formula, space group, functional, remark, result
P63/mmc Hf(0001) on F-43m ZnS(110), -, r2SCAN+rVV10, this method failed a lab check: work of separation, work of separation per unit area 2.38 J m-2
rock-salt magnesium oxide (100)/orthorhombic barium germanate (001), -, r2SCAN+rVV10 with HSE06 band edges, -, valence-band edge of MgO above that of BaGeO3 1.18 eV; conduction-band edge of MgO above that of BaGeO3 2.37 eV
2D heterostructure germanium monosulfide/tin diselenide, -, r2SCAN+rVV10 with HSE06 band edges, this method failed a lab check: barrier for holes, valence-band edge of SnSe2 above that of GeS -0.851 eV
"β-WP2 (010)/tetragonal magnesium hydride (100) Schottky contact, fit 2", -, r2SCAN+rVV10 with HSE06 band edges, this method failed a lab check: a barrier's change between two metals on one substrate, Schottky barrier to the conduction band 0.780 eV; Schottky barrier to the valence band 4.10 eV
polar orthorhombic hafnia-type hafnium oxide (210) with a CuZn (110) overlayer, -, r2SCAN+rVV10, -, interface distance d_int 1.84 Å
tetragonal tin (100) deposited on cubic Laves phase NdPt2 (100), -, r2SCAN+rVV10, -, work of separation per unit area 2.24 J m-2; minimum atom–atom distance between film and substrate 2.65 Å; V_CPD -0.242 eV
Im-3m Ta(110) on C2/c SrGa4O7(001), -, r2SCAN+rVV10, this method failed a lab check: work of separation, work of separation per unit area 2.66 J m-2
hexagonal titanium diboride (10-12) deposited on chalcopyrite silver gallium telluride (110), -, r2SCAN+rVV10, -, minimum atom–atom distance between film and substrate 2.08 Å; potential step due to the interface dipole -1.09 eV
hexagonal magnesium (0001) deposited on B2 YAg (111), -, r2SCAN+rVV10, -, work of separation per unit area 1.67 J m-2; minimum atom–atom distance between film and substrate 2.62 Å; V_CPD 0.449 eV
face-centered cubic silver (111) deposited on rhombohedral Bi2Te2S (0001), -, r2SCAN+rVV10, -, minimum atom–atom distance between film and substrate 2.81 Å; potential step due to the interface dipole 0.336 eV
trigonal zirconium ditelluride (0001)/tetragonal cadmium diarsenide (100) Schottky contact, -, r2SCAN+rVV10 with HSE06 band edges, this method failed a lab check: a barrier's change between two metals on one substrate, Schottky barrier to the conduction band 0.805 eV; Schottky barrier to the valence band 0.104 eV
NiVTe2, P-3m1, r²SCAN, -, theoretical density 7.13 g/cm3; energy relative to the most stable decomposition products 115 meV per atom; cohesive energy (E_coh) 3.78 eV/atom; DOS(EF) 0.50 per eV per atom